Computed values

| compound | system | functional | remark | Hf 4f7/2 BE (vs. E_vac of the adsorbate-free surface, one-point calibration to experiment) [eV] |
|---|---|---|---|---|
| surface-hydroxylated m-HfO₂(1̄11) (2.3 OH_t and 2.3 OH_br per nm²) | surface Hf atom (bonded to 6 O and H; 1.6 Å below the adsorbate-free surface's top heavy atom; one of 2 alike) beside intact adsorbed SiH3(NiPr2), coverage 0.76 per nm² | r2SCAN ΔSCF on r2SCAN+rVV10 geometries | its lab check passed, but had no case like this; its calibration, in a metal, may not carry over; less sure for a transition metal in a compound | 21.38 |